First-principles data

* cubic ordered MgSe0.0625S0.9375 (I-43m): r2SCANh calculated band gap 4.6 eV
* L12 InPt3 (Pm-3m): r2SCAN+rVV10 calculated band gap 0.0 eV; vs experiment: band gap = 0 eV (Cu3Au type, a metal, no gap)
* SrTe2 (Pa-3): r2SCAN+rVV10 calculated band gap 1.9 eV
* Cs4InI5 (I4): HSE06 hybrid DFT calculated band gap 3.7 eV
* orthorhombic SnCa7N6 (Ibam): HSE06 hybrid DFT calculated band gap 2.1 eV
* defect chalcopyrite Ga2ZnTe4: DD-r2SCANH with spin-orbit coupling calculated band gap 1.6 eV; vs experiment: band gap = 1.35 eV (defect chalcopyrite, 298 K, structure assignment uncertain)
* triclinic Na4SiO4 (P-1): HSE06 hybrid DFT calculated band gap 5.1 eV
* monoclinic Ga4PbO7 (C2/c): HSE06 hybrid DFT calculated band gap 4.2 eV
* orthorhombic In2GeSe4 (I222): HSE06 hybrid DFT calculated band gap 1.6 eV
* HfPdGa2 (Pnma): r2SCAN meta-GGA calculated band gap 0.0 eV
* orthorhombic Ti3AsN (Cmcm): HSE06 hybrid DFT calculated band gap 0.0 eV
* orthorhombic ordered Mg0.25Cd0.25Zn0.5O (Pmn2_1): HSE06 hybrid DFT calculated band gap 2.6 eV
* trigonal Zr18Se35 (P3m1), treated as non-magnetic: r2SCAN meta-GGA calculated band gap 0.0 eV
* cubic Mo2MgO4 (Fd-3m): HSE06 hybrid DFT calculated band gap 2.6 eV
* cubic InCsF3 (Fm-3m): an optimally tuned hybrid with spin-orbit coupling calculated band gap 5.8 eV
* monoclinic MgCl2O8 (P2_1/c): HSE06 hybrid DFT calculated band gap 8.0 eV
* monoclinic HgAg2GeTeS3 (Cm), start: HSE06: GW (G0W0@HSE06) calculated band gap 1.1 eV
* TiNiAs (Pnma): HSE06 hybrid DFT calculated band gap 0.0 eV
* Ga4TeSe3 (Cm): r2SCAN+rVV10 calculated band gap 1.2 eV
* monoclinic HfCu2Se3 (C2/m): HSE06 hybrid DFT calculated band gap 1.2 eV
* monoclinic PdSO3 (P2_1/m): DD-r2SCANH with spin-orbit coupling calculated band gap 2.9 eV
* tetragonal InPdNb2 (I4/mmm): r2SCAN meta-GGA calculated band gap 0.0 eV
* orthorhombic ordered GeTe0.25Se0.75 (Pmn2_1): HSE06 hybrid DFT calculated band gap 0.9 eV
* monoclinic NbFeO4 (C2/m): HSE06 hybrid DFT calculated band gap 3.7 eV; vs experiment: NbFeO4 (phase not stated): optical gap = 2.05 eV (indirect, photoelectrolysis quantum efficiency)